hexagonal W$_2$N [P6$_3$/mmc] by DFT (r2SCAN) -> average on-site force constant of W 321 N/m, average on-site force constant of N 232 N/m
Mg2Ga2Se5 [P-3m1] by r2SCAN+rVV10 -> average on-site force constant of Mg 80 N/m, average on-site force constant of Ga 153 N/m, average on-site force constant of Se 117 N/m